Calculated properties

- Cr3 Si2 V3 (space group R32): SevenNet-0 (machine-learned potential) excess enthalpy over a mechanical mixture of Pm-3n V3Si and Pm-3n Cr3Si -54.61 meV per atom